Simulation summary

half-Heusler ScNiSb | PBEsol | incompressibility: 115 GPa
NaCl-type YS, -1.6% isotropic strain within the (001) plane | r²SCAN | ρab (phonon-limited, 300 K): 20.13 micro-ohm cm | phonon-limited resistivity along the c axis at 300 K: 24.91 micro-ohm cm | electron-phonon mass enhancement parameter λ: 0.678 | average distance an electron travels between collisions at 300 K: 4.674 nm